Hf2N6TiZr3 (P3m1), biaxially strained by -3.6% in the (0001) plane, cell otherwise fixed
functional: GGA-PBEsol
density of states within about 0.4 eV of the Fermi level: 0.308 states/eV per atom
energy relative to the unstrained cell: 63.47 meV/atom
mean in-plane stress, positive in tension: -27.05 GPa

HfIrO8Ru2 (Pmmm), +3% isotropic strain within the (100) plane
functional: GGA-PBEsol
density of states within about 0.4 eV of the Fermi level: 0.631 states/eV per atom

N6Nb4TaV (P-6)
functional: GGA-PBEsol
density of states within about 0.4 eV of the Fermi level: 0.220 states/eV per atom

IrO4W (Pmmm)
functional: r²SCAN
remark: doubtful: the average over energy may be far from the value at the Fermi level itself, and can even change the other way
density of states within about 0.4 eV of the Fermi level: 0.465 states/eV per atom

Sn4Se5Te3 (P3m1), on the lattice of W4Se5Te3
functional: GGA-PBE
density of states within about 0.4 eV of the Fermi level: 0.610 states/eV per atom

Ge2Si5C5 (Cm), at 16 GPa
functional: revPBE+D3(BJ)
remark: doubtful: the cells may differ in a second way, such as a distortion that only some of them made, so their differences needn't come from the stated change
density of states within about 0.4 eV of the Fermi level: 0.255 states/eV per atom

CoFe2Pd (Amm2), in the unit cell of Fe2CoNi
functional: GGA-PBEsol
density of states within about 0.4 eV of the Fermi level: 0.909 states/eV per atom
spin polarisation near the Fermi level: -46.16 %
largest spin moment on one atom: 2.724 μB

MoNb2Ru9 (P4/mmm)
functional: r²SCAN
density of states within about 0.4 eV of the Fermi level: 0.992 states/eV per atom